Computed values

Crystal	Symmetry	Case	Functional	Result
thortveitite-type lutetium disilicate	-	under biaxial strain of +3% in the (100) plane	r2SCAN	distance from silicon to the furthest atom in its first coordination sphere 1.648 Å; perpendicular strain ε⊥ along the (100) normal -2.460 %
Ni3In2Se2	R-3m	-	HSE06	calculated band gap Eg 0.00 eV
Ni2AuSn	Fm-3m	-	r2SCAN	mean atomic volume 14.5 Å3/atom
CsVOBrCl3	No. 1	under biaxial strain of -2% in the (100) plane	OFR2	calculated band gap Eg 0.97 eV